Simulation summary

formula	symmetry	system	functional	remark	result
gas-phase dissociative electron attachment e⁻ + InBr3(NHMe2) → InBr2(NHMe2)⁻ + Br	-	-	B2GP-PLYP-D3(BJ)//ωB97X-D3(BJ)	not checked against measurements	thermochemical threshold energy at 0 K 0.80 eV
RhZrP	Pnma	r2SCAN-relaxed structure, b < a < c	HSE06	its Fermi surface is small, so slight doping could change this greatly; this method found a gap on its coarse mesh, which may be false	ballistic conductance per area (across the (111) plane) 0.0306 ×10¹⁵ S/m²
cubic BAs	-	P_B, net charge +2 per defect, number density 1 x 10^20/cm^3, scattering by free charge carriers excluded	PBEsol (partly with r2SCAN force constants) + T-matrix and Boltzmann transport	the same calculation in r2SCAN missed its lab check on dopants that give free carriers; from a small supercell, whose images affect the defect strongly	mean phonon-defect scattering rate from the mass change alone (1.5 THz) 0.019 ns⁻¹; mean phonon-defect scattering rate from the mass change alone (2 THz) 0.064 ns⁻¹; mean phonon-defect scattering rate from the mass change alone (3 THz) 0.44 ns⁻¹; mean phonon-defect scattering rate from the mass change alone (4 THz) 2.7 ns⁻¹; mean phonon-defect scattering rate from the mass change alone (6 THz) 3.4 ns⁻¹; mean phonon-defect scattering rate from the mass change alone (8 THz) 0.86 ns⁻¹
the midpoint of the slip by 1/6[11-2] on (111) in a random fcc Cu0.917Si0.083 alloy	-	without segregation	RPBE on r2SCAN geometries	not checked against measurements	generalized stacking fault energy 123 mJ/m²
the reaction Ni(Me-amd)2(g) + 3 SiH2I2(g) → NiSi(s) + 2 CH3NC(CH3)NCH2(g) + 2 SiHI3(g) + 3 H2(g)	-	Me-amd: N,N'-dimethylacetamidinate	ωB97M(2) with measured sublimation enthalpies and rev-vdW-DF2's formation energy of the solid	the same calculation in ωB97M-V missed its lab check	reaction enthalpy at 298 K 1.09 eV
surface reaction O2(ads) → 2 O(ads) on O-precovered tetragonal MoSi2(112) (Si termination, 7.3 O/nm²)	-	in-plane cell area 1.24 nm²	harmonic transition-state theory on RPBE//rev-vdW-DF2	the surface itself rearranges; the layer rearranges into a lower form than its reference; an adsorbed state may be short-lived; it may split as it lands; the layer has a lower arrangement that the search missed; counts from the reactant's rearranged layer; the top may be too high, as its layer is in a higher form than the reactant's; may include a further rebuilding of the surface	log10 of the forward rate constant in s⁻¹ (200 °C) 6.2; log10 of the forward rate constant in s⁻¹ (300 °C) 7.4; log10 of the forward rate constant in s⁻¹ (400 °C) 8.3
a single Mo adatom on W(110)	-	-	RPBE	the same calculation in r2SCAN+rVV10 missed its lab check on barriers	hopping diffusion barrier in the easiest direction 0.777 eV
gas-phase dissociative electron attachment e⁻ + SnMe2(OH) → SnMe(OH)⁻ + CH3	-	-	PBE0-D3(BJ)//ωB97X-D3(BJ)	not checked against measurements	thermochemical threshold energy at 0 K 0.64 eV
Al3YN4	Cm	Cu_Y, ordered alloy, at the chemical-potential limit that minimizes the defect formation energy, μ_Cu = 0 eV and μ_Y = -2.89 eV referenced to the elements	r2SCAN with HSE06 band edges	the host itself is unstable; the chemical potentials are unsure; not checked against measurements	formation energy with Fermi level at valence band top (charge +3) -0.58 eV; formation energy with Fermi level at valence band top (charge +2) -0.24 eV; formation energy with Fermi level at valence band top (charge +1) 0.62 eV; formation energy with Fermi level at valence band top (charge 0) 1.47 eV; formation energy with Fermi level at valence band top (charge -1) 3.26 eV; formation energy with Fermi level at valence band top (charge -2) 6.22 eV
an extra Rh atom in amorphous NbN	-	relaxed from the largest voids, mean over sites	r2SCAN	this method missed its lab check; a learned potential made the glass; the glass settled further at some sites; single hops understate the barrier to diffusion	barrier of the easiest single hop 1.83 eV; solution energy at the easiest hop's saddle (against bulk Rh) 2.04 eV
the reaction Al(MeCp)I2* → Al(MeCp)I* + I* on Al/Sc-terminated Al3Sc(111)	-	-	harmonic transition-state theory on RPBE//rev-vdW-DF2	an adsorbate has partly split	log10 of the backward rate constant in s⁻¹ (300 °C, per site at unit coverages) 7.9
ordered Hf0.5Zr0.5O2	Pc	V_Zr, total magnetic moment 0 μB for q = -2 and 1 μB for q = -3, metastable configuration at q = -2	DD-r2SCAN	a lower electronic state was found; one charge is never the lowest (negative U); from an extrapolated curve; such barriers missed their lab check, and real ones can be far lower	classical capture barrier from the configuration-coordinate curves (electron capture at charge -2) 0.00 eV; Marcus capture barrier (electron capture at charge -2) 0.07 eV
Ruddlesden-Popper phase Sr3Hf2O7	-	(001) epilayer, in-plane strain -2%, space group C2/c, Ruddlesden-Popper prototype axes a ≤ b, monodomain, strain clamped, T = 0 K	LDA	not checked against measurements	mean static permittivity 25.6; static permittivity normal to the film 16.7; static permittivity along a 30.0; static permittivity along b 30.0; static permittivity along c 16.6
SiBr(CH3)2/Mo(110) adsorption system	-	-	rev-vdW-DF2	this method missed its lab check; some starts fell apart, so it may be short-lived	formation energy (against CH4(g), SiH4(g), HBr(g) and H2(g)) -0.16 eV
dissociative electron attachment to gas-phase PO2(OH) yielding O⁻ and PO(OH)	-	-	r2SCAN-D4//ωB97X-D3(BJ)	not checked against measurements	thermochemical threshold energy at 0 K 3.63 eV
gas-phase dissociation InCl3(NMe3) → InCl3 + NMe3	-	-	B2GP-PLYP-D3(BJ)//ωB97X-D3(BJ)	not checked against measurements	bond dissociation energy at 0 K 1.68 eV
non-crystalline SiO2 of normal mass density from a bond-switching simulation	-	one CH4 molecule, site of lowest insertion energy in one supercell, nearest atom of the unperturbed glass 2.83 Å from its center, tightest contact H–O 2.39 Å, thermal motion neglected	r2SCAN+rVV10	the glass is a bond-switching model	harmonic wavenumber of the guest with the glass held still (13th highest mode) 120 cm-1; harmonic wavenumber of the guest with the glass held still (14th highest mode) 90 cm-1
(110)-oriented MgF2 surface	-	reaction Mg* + 2 F* + 2 pyridine(g) → Mg vacancy + MgF2(py)2(g) (py = pyridine) at a top Mg atom (originally bonded to 5 F), surface area of 1.58 nm² per cell	r2SCAN+rVV10	not checked against measurements	overall reaction energy per atom removed 3.57 eV
SiI on Si-terminated CoSi2(111)	-	-	RPBE//rev-vdW-DF2	the same calculation in rev-vdW-DF2 missed its lab check	formation energy (against SiH4(g), HI(g) and H2(g)) -1.22 eV
clean TiN (100) facet	-	reaction Mo(cht)(CO)3 → C10H7MoO3* + H* (by C-H scission, on the surface's metal atoms; Mo(cht)(CO)3 = tricarbonyl(cycloheptatriene)molybdenum), A = 1.16 nm² per cell	r2SCAN+rVV10	not checked against measurements	reaction energy (from the separated reactants to the adsorbed products) -1.13 eV
threefold-coordinated Si atom (O_3≡Si•) near the interface of SiO2 on Si(001) (model 4)	-	3.3 Å into the amorphous SiO2 from interface 1, total charge 0, reaction: Si• + H2 → Si-H + H	HISS + transition-state theory with a kT/h prefactor	one path at one site in one model; the products have a lower arrangement; the same calculation in HSE06 missed its lab check	log10 of the zero-point-corrected reverse rate per second (at 125 °C) 9.4; log10 of the zero-point-corrected reverse rate per second (at 400 °C) 11.1
TaF3 adsorbed on Si-terminated TaSi2(10-12)	-	-	rev-vdW-DF2	some starts fell apart, so it may be short-lived	shortest bond from adsorbate Ta to surface Si 2.64 Å; shortest bond from adsorbate Ta to surface Ta 2.97 Å; shortest bond from adsorbate F to surface Ta 2.13 Å; longest Ta-F bond length within the adsorbate 2.11 Å
amorphous In-Ga-Zn oxide (In:Ga:Zn = 4:1:1)	-	In atom (bonded to 5 O; to 6 O without the defect; 2.82 Å from the defect) at an O vacancy (charge +2; the missing O was bonded to 3 In and 1 Ga; nearest metals In at 2.2 Å, In at 2.4 Å, Ga at 2.6 Å, In at 2.8 Å and In at 3.8 Å)	r2SCAN	not checked against measurements; a learned potential made the glass; without the cell's charged background, about 0.2 eV higher per unit of positive charge; with the core hole its sign may differ	initial-state In 1s binding-energy shift (relative to its element's mean in the defect-free film) 0.23 eV; initial-state In 1s binding-energy shift (relative to the same atom without the defect) -0.10 eV
the (32-51) twin boundary in hcp Ru	-	-	r2SCAN	-	shortest Ru-Ru distance 2.29 Å
wurtzite AlN	-	C_N, uncharged, 1 unpaired spin per defect, 1×10^20 defects per cm³, mean over directions	HSE06 (partly with r2SCAN force constants) + T-matrix and Boltzmann transport	the same calculation in r2SCAN missed its lab check; leaves out scattering by the defect's spin or reorientation; from a small supercell, whose images affect the defect strongly	reduction of the lattice thermal conductivity at 300 K 55 %; added thermal resistivity at 300 K 3.6 m K/kW
Ga_Sn in free-standing monolayer 1T-SnS2	-	-	r2SCAN+rVV10	the same atoms are lower as another defect; such values missed their lab check	transition level above valence band (+2/+1) -0.91 eV; transition level below conduction band (+2/+1) 2.86 eV; transition level relative to the vacuum level (+2/+1) -8.02 eV
gas-phase reaction Sb(OMe)3 → SbH(OMe)2 + HCHO	-	-	CCSD(T)//PBE0-D3(BJ)	not checked against measurements	activation enthalpy at 298 K (one step) 197.0 kJ/mol
Sn at the coincidence interface of Cu(111) with N-terminated WC-type TaN(0001)	-	most stable site, one solute atom per 0.66 nm², matched at 4:3 surface cells, rotated by 30°, TaN strained by -0.6% and -0.6%	r2SCAN	an idealized interface, with no sites tried inside the TaN	shortest Sn-Cu distance from the solute 2.59 Å; Bader charge of the Sn solute 0.36 e; Voronoi volume of the Sn solute 12.7 Å³
a vacancy of Ti in free-standing monolayer TiS3	-	-	rev-vdW-DF2	-	most stable charge with Fermi level in mid gap 0.00 e
Bi2Pd2Ba	P2_1/m	r2SCAN-relaxed structure, b < a < c	PBEsol + Boltzmann transport with a constant relaxation time	the same calculation in r2SCAN missed its lab check on Hall coefficients for a constant mean free path; without dispersion, so weakly bound layers or chains may lie too far apart; so anisotropic that a polycrystal's value can lie far from the mean	ordinary weak-field Hall coefficient at 295 K (negative if electron-like) (averaged over directions) 3.60 ×10⁻¹⁰ m³/C
wurtzite GaN	P63mc	vacancy of Ga next to a vacancy of N, charge -1, spin 1/2, about C1 symmetry, nucleus: Ga with 4 N at 1.95 Å, 3.49 Å from the atom with the most spin	HSE06	the isotropic part lacks core polarization	isotropic ⁶⁹Ga hyperfine coupling a -7.43 MHz; axial ⁶⁹Ga hyperfine coupling b (A∥ = a + 2b) 0.47 MHz
OH-terminated amorphous Al2O3 (7.2 OH nm⁻²)	-	reaction O-H* + RuCpEt(CO)2 → O-RuEt(CO)2* + CpH (RuCpEt(CO)2 = dicarbonyl(cyclopentadienyl)(ethyl)ruthenium), at a gas pressure of 10 Pa, in a 1.11 nm² simulation cell	transition-state theory on r2SCAN+rVV10	this method missed its lab check on sticking probabilities; a higher saddle may lie on the way; includes a surface proton's move; one patch of a glass that a learned potential made; the slab has a lower form	log10 of the net rate per site in s⁻¹, ignoring competing reactions (150 °C) -4.8; log10 of the net rate per site in s⁻¹, ignoring competing reactions (250 °C) -4.3; log10 of the net rate per site in s⁻¹, ignoring competing reactions (350 °C) -3.9; log10 of the net rate per site in s⁻¹, ignoring competing reactions (450 °C) -3.6